Simulation summary

| Compound | Space group | System | Theory | Result |
|---|---|---|---|---|
| SrPbO2 | Pma2 | on the lattice of BaPbO2 | PBEsol | nearest-neighbor distance averaged over all atoms 2.345 Å; mean distance d_avg of the 6 nearest atoms from the Sr site 2.711 Å |
| cubic SrTiO3 | Pm-3m | +2% uniaxial strain along [110], other dimensions held | PBEsol | nearest-neighbor distance averaged over all atoms 2.115 Å; minimum distance from O to its nearest neighbors 1.946 Å; longest O bond length in the first coordination shell 1.965 Å |
| Cd₂SnGeO₆ | R3 | on the lattice of Zn2SnGeO6 | PBEsol | nearest-neighbor distance averaged over all atoms 1.923 Å; mean distance d_avg of the 3 nearest atoms from the Cd site 2.103 Å |
| GeBiSbTe4 | - | sheet, +0.5% biaxial strain in its plane | PBEsol | nearest-neighbor distance averaged over all atoms 2.975 Å; z_max − z_min of the atomic positions 10.98 Å; minimum distance from Ge to its nearest neighbors 2.813 Å; longest Ge bond length in the first coordination shell 2.813 Å |
| Ti2NbVO8 | Pmmm | -1.5% biaxial strain in the (001) plane, other dimensions held | PBE | nearest-neighbor distance averaged over all atoms 1.958 Å; minimum distance from Nb to its nearest neighbors 1.982 Å; longest Nb bond length in the first coordination shell 1.995 Å |
| MoGe | P6/mmm | on the lattice of FeGe | PBE | nearest-neighbor distance averaged over all atoms 2.483 Å; mean distance d_avg of the 10 nearest atoms from the Mo site 2.484 Å |
| TiRuIr2O8 | Cmm2 | +1.6% uniaxial strain along [010], other dimensions held | PBE | nearest-neighbor distance averaged over all atoms 1.986 Å; minimum distance from O to its nearest neighbors 1.977 Å; longest O bond length in the first coordination shell 2.058 Å |
| YAlN₂ | R3̄m | on the lattice of YScN2 | PBEsol | nearest-neighbor distance averaged over all atoms 2.293 Å; mean distance d_avg of the 6 nearest atoms from the Al site 2.249 Å |
| VN | Fm-3m | on the lattice of NbN | PBE | nearest-neighbor distance averaged over all atoms 2.209 Å; mean distance d_avg of the 6 nearest atoms from the V site 2.209 Å |
| VSTe | - | two-dimensional crystal | PBE | nearest-neighbor distance averaged over all atoms 2.482 Å; z_max − z_min of the atomic positions 3.104 Å; lattice parameter a 3.473 Å; mean distance d_avg of the 6 nearest atoms from the V site 2.549 Å |
| zinc-blende GaAs | F-43m | +6.75% shear strain between [110] and [001] | PBEsol | nearest-neighbor distance averaged over all atoms 2.433 Å; minimum distance from As to its nearest neighbors 2.433 Å; longest As bond length in the first coordination shell 2.500 Å |
| L12 AuCu3 | Pm-3m | +0.75% shear strain between [110] and [001] | PBEsol | nearest-neighbor distance averaged over all atoms 2.631 Å; minimum distance from Cu to its nearest neighbors 2.631 Å; longest Cu bond length in the first coordination shell 2.645 Å |
| WP2 | Cmc21 | +3.6% shear strain between [010] and [001] | PBEsol | nearest-neighbor distance averaged over all atoms 2.262 Å; minimum distance from W to its nearest neighbors 2.450 Å; longest W bond length in the first coordination shell 2.515 Å |
| SnPbZr₂O₆ | Pmm2 | +1.5% uniaxial strain along [010], other dimensions held | PBE | nearest-neighbor distance averaged over all atoms 2.136 Å; minimum distance from Zr to its nearest neighbors 1.965 Å; longest Zr bond length in the first coordination shell 2.391 Å |
| SnZn₃Zr₄O₁₂ | Im3̄ | on the lattice of SnZn3Ti4O12 | PBEsol | nearest-neighbor distance averaged over all atoms 1.967 Å; mean distance d_avg of the 6 nearest atoms from the Zr site 2.006 Å |
| ZrTa₃Si₄ | Pm | +5.4% shear strain between [001] and [010] | PBEsol | nearest-neighbor distance averaged over all atoms 2.482 Å; minimum distance from Zr to its nearest neighbors 2.595 Å; longest Zr bond length in the first coordination shell 2.791 Å |